| formula | space group | case | functional | remark | orbital magnetoresistance with the field perpendicular to the current (three-axis average, field × mean free path = 100 T nm) [%] | orbital magnetoresistance with the field perpendicular to the current (three-axis average, field × mean free path = 1000 T nm) [%] | longitudinal orbital magnetoresistance Δρ/ρ at Bℓ = 100 T nm, averaged over three axes [%] | longitudinal orbital magnetoresistance Δρ/ρ at Bℓ = 1000 T nm, averaged over three axes [%] |
|---|---|---|---|---|---|---|---|---|
| rhombohedral Al$_{4}$Zr$_{2}$C$_{5}$ | R$\bar{3}$m | r2SCAN-relaxed structure | r2SCAN + spin-orbit coupling + Boltzmann transport with a constant mean free path | not checked against measurements | 1.6 | 55 | 0.61 | 11 |
| kotulskite (palladium monotelluride) | - | r2SCAN-relaxed structure | LAK + Boltzmann transport with a constant mean free path | not checked against measurements | 2.6 | 51 | 1.5 | 25 |
| cubic TlMgLi$_{2}$ | Fm$\bar{3}$m | r2SCAN-relaxed structure | r2SCAN + Boltzmann transport with a constant mean free path | not checked against measurements | 0.67 | 28 | 0.42 | 15 |
| orthorhombic Ru$_{2}$Lu$_{3}$Ge$_{3}$ | Cmcm | r²SCAN geometry, a < b < c setting | HSE06 + Boltzmann transport with a constant mean free path | not checked against measurements | 1.2 | 35 | 0.47 | 9.2 |
| L12 NbRu3 | Pm-3m | r2SCAN structure | r2SCAN + spin-orbit coupling + Boltzmann transport with a constant mean free path | not checked against measurements | 0.72 | 20 | 0.32 | 5.9 |
| NiSi | Pmmn | r2SCAN structure, axes a < b < c | PBEsol + Boltzmann transport with a constant mean free path | not checked against measurements | 0.73 | 30 | 0.41 | 12 |
| Sr4In2N | I41/amd | r2SCAN structure | r2SCAN + spin-orbit coupling + Boltzmann transport with a constant mean free path | not checked against measurements | 3.0 | 91 | 0.40 | 4.3 |
| C15 LaRh2 | Fd-3m | r2SCAN structure | PBEsol + Boltzmann transport with a constant mean free path | not checked against measurements | 1.9 | 52 | 0.58 | 9.3 |
| Hf3Sb | I-4 | r2SCAN structure | r2SCAN + spin-orbit coupling + Boltzmann transport with a constant mean free path | not checked against measurements | 2.7 | 65 | 1.1 | 21 |
| hexagonal Sn$_{3}$Zr$_{5}$C | P6$_{3}$/mcm | r2SCAN-relaxed structure | r2SCAN + spin-orbit coupling + Boltzmann transport with a constant mean free path | not checked against measurements | 2.5 | 57 | 1.2 | 16 |
| hexagonal GaNiZr | P$\bar{6}$2m | r2SCAN-relaxed structure | HSE06 + Boltzmann transport with a constant mean free path | not checked against measurements | 0.53 | 34 | 0.32 | 19 |
| orthorhombic PdNiTe | Pnma | r²SCAN geometry, b < c < a setting | HSE06 + Boltzmann transport with a constant mean free path | not checked against measurements | 2.7 | 51 | 1.9 | 32 |
| hexagonal Na$_{2}$K | P6$_{3}$/mmc | r2SCAN-relaxed structure | r2SCAN + Boltzmann transport with a constant mean free path | not checked against measurements; a lower, magnetic state may exist | 4.8 | 91 | 2.5 | 34 |
| NbBe12 | I4/mmm | r2SCAN structure | LAK + Boltzmann transport with a constant mean free path | not checked against measurements | 2.3 | 49 | 1.2 | 24 |
| hexagonal Sn$_{3}$Zr$_{5}$ | P6$_{3}$/mcm | r2SCAN-relaxed structure | r2SCAN + Boltzmann transport with a constant mean free path | not checked against measurements | 2.1 | 46 | 0.85 | 15 |
| Sc3Ni4Ge4 | Immm | r2SCAN structure, axes a < b < c | LAK + Boltzmann transport with a constant mean free path | not checked against measurements | 3.0 | 68 | 1.5 | 26 |
| orthorhombic Re$_{3}$B | Cmcm | r2SCAN-optimized geometry with lattice parameters a < c < b | r2SCAN + Boltzmann transport with a constant mean free path | not checked against measurements | 2.2 | 39 | 1.1 | 17 |
| hexagonal Ga$_{2}$InAu$_{2}$ | P6$_{3}$/mmc | r2SCAN-relaxed structure | r2SCAN + spin-orbit coupling + Boltzmann transport with a constant mean free path | not checked against measurements | 2.4 | 64 | 0.49 | 9.8 |
| CaCo2Si2 | I4/mmm | r2SCAN structure | LAK + Boltzmann transport with a constant mean free path | not checked against measurements | 0.33 | 12 | 0.11 | 5.5 |
| gamma-Ni$_{3}$Mo | - | r2SCAN-optimized geometry with lattice parameters a < c < b | HSE06 + Boltzmann transport with a constant mean free path | not checked against measurements | 0.75 | 23 | 0.35 | 9.2 |
| orthorhombic CuTiGe | Pnma | DFT-r2SCAN optimised structure, b$_{0}$ < a$_{0}$ < c$_{0}$ | PBEsol + Boltzmann transport with a constant mean free path | not checked against measurements | 1.8 | 46 | 1.1 | 26 |
| tetragonal PdLiH | P4/mmm | r2SCAN-relaxed structure | r2SCAN + spin-orbit coupling + Boltzmann transport with a constant mean free path | not checked against measurements | 0.18 | 9.3 | 0.014 | 0.78 |
| rhombohedral Zr$_{2}$Mg | R$\bar{3}$m | r2SCAN-relaxed structure | r2SCAN + spin-orbit coupling + Boltzmann transport with a constant mean free path | not checked against measurements | 0.62 | 34 | 0.45 | 22 |
| orthorhombic Cu$_{2}$BaP$_{4}$ | Fddd | r²SCAN geometry, a < b < c setting | r2SCAN + Boltzmann transport with a constant mean free path | not checked against measurements | 1.8 | 88 | 0.24 | 5.8 |
| koutekite (Cu$_{5}$As$_{2}$) | - | r2SCAN-relaxed structure, c < a < b | HSE06 + Boltzmann transport with a constant mean free path | not checked against measurements | 2.6 | 63 | 1.9 | 38 |
| YPt2Sn | P63/mmc | r2SCAN structure | PBEsol + Boltzmann transport with a constant mean free path | not checked against measurements | 1.4 | 34 | 0.94 | 24 |
| rhombohedral Mo$_{6}$InS$_{8}$ | R$\bar{3}$ | r2SCAN-relaxed structure | r2SCAN + Boltzmann transport with a constant mean free path | not checked against measurements | 1.3 | 44 | 0.79 | 17 |
| Ca7Tl3N2 | Cmmm | r2SCAN structure, axes c < a < b | r2SCAN + spin-orbit coupling + Boltzmann transport with a constant mean free path | not checked against measurements | 1.2 | 44 | 0.33 | 7.9 |
| tetragonal RhTi$_{2}$ | I4/mmm | r2SCAN-relaxed structure | r2SCAN + Boltzmann transport with a constant mean free path | not checked against measurements | 0.44 | 19 | 0.22 | 11 |
| Ni3Sn-type AlLa$_{3}$ | P6$_{3}$/mmc | r2SCAN-relaxed structure | LAK + Boltzmann transport with a constant mean free path | not checked against measurements | 2.9 | 52 | 1.3 | 17 |
| orthorhombic Ga$_{8}$Ag$_{3}$Y$_{3}$ | Immm | r²SCAN geometry, a < b < c setting | r2SCAN + Boltzmann transport with a constant mean free path | not checked against measurements | 4.0 | 81 | 1.9 | 29 |
| ZrW2 | Fd-3m | r2SCAN structure | HSE06 + Boltzmann transport with a constant mean free path | not checked against measurements | 0.77 | 25 | 0.13 | 4.9 |